DFT results

intermetallic Co<sub>3</sub>CuAl<sub>2</sub> in P4mm, tetragonal | GGA-PBEsol | net magnetic moment: 0.42 μB per atom
YClBr<sub>2</sub> in C2/m, monoclinic, 2D sheet, thickness of 2 layers | r2SCAN+D3(BJ) | calculated band gap: 4.51 eV
barium silicide BaSi<sub>2</sub> in C2/m, monoclinic, Ge incorporated on the Si sublattice (site 2 of 2), on 1 of 16 sublattice sites | GGA-PBEsol (remark: doubtful: the average over energy may be far from the value at the Fermi level itself, and can even change the other way) | density of states within about 0.4 eV of the Fermi level: 0.417 states/eV per atom
indium selenide In<sub>2</sub>Se in P-3m1, trigonal, (10-11) facet, film 8.9 angstroms in thickness | r²SCAN | surface energy: 0.32 J/m²